compound, system, theory, mean Bader charge ⟨q_Ti⟩ of its bonding partners before the recoil [e]
initially clean TiN(100) with 5.6 H atoms added per nm², "recoil ejection of TiH from the surface, TiH kicked as a unit along the outward surface normal, shared ligands included, bound by 4 Ti-N and 3 H-Ti bonds, Ti 2.37 Å below the topmost atom, 0.71 nm² supercell, T = 0 K", DFT (r2SCAN), 1.73